Simulation summary

C (Fd-3m), Al on C's site, net spin 1 μB at charge 0 and 0 μB at charge -1 by r²SCAN (remark: such energies were too low in their lab check) → Eem for electron capture at q = 0 (vertical, if radiative) 3.69 eV, vertical absorption energy for exciting an electron from the defect at charge -1 to the conduction band 3.83 eV, vertical emission energy for recombination of a valence band hole with the defect in charge state -1 0.53 eV, Franck-Condon photoionization energy for hole release from charge 0 0.67 eV